First-principles data

Y3Al2Ge4 (space group C2/m) was studied in DFT (r2SCAN), where its imaginary part of the dielectric constant due to interband transitions at 3 eV equals 17 and its imaginary part of the dielectric constant due to interband transitions at 5 eV equals 10.